First-principles data

Compound; System; Method; Remark; Transition level above valence band of amorphous InGa3Zn2O8 (+1/0) [eV]
oxygen vacancy near the a-Al₂O₃/a-InGa₃Zn₂O₈ interface; distance to interface 2 = 1.9 Å, in a-Al₂O₃, Al coordination number 2; TASK; "one site in one model; a metastable level in HSE06; not converged with the cell's size; the same calculation in HSE06 missed its lab check"; 2.70
oxygen vacancy near the a-HfO₂/a-InGa₃Zn₂O₈ interface; 1.4 Å deep in the a-InGa₃Zn₂O₈ layer measured from interface 1, bonded to 2 Ga and 1 Hf; TASK; "one site in one model; a metastable level in HSE06; the glass itself may hold the carrier; includes a wider rearrangement of the stack; not converged with the cell's size; the same calculation in HSE06 missed its lab check"; 1.84